First-principles data

Pt (111), bare, tricarbonyl(2,3-dimethylbutadiene)ruthenium adsorbed, surface cell area 1.07 nm² by r2SCAN+rVV10 (remark: its electronic state is in doubt; the adsorbed molecule has a nearly broken bond) => minimum C(molecule)–Pt(surface) distance 1.94 angstrom, minimum Ru(molecule)–Pt(surface) distance 2.77 angstrom, maximum relative elongation of the molecule's Ru–C bonds on adsorption 27 %, Q_Bader(adsorbate) 0.22 e
the gas-phase dissociative electron attachment e⁻ + RuO3F → RuO2F + O⁻ by B2GP-PLYP-D3(BJ)//ωB97X-D3(BJ) (remark: not checked against measurements) => thermochemical threshold at 0 K 1.67 eV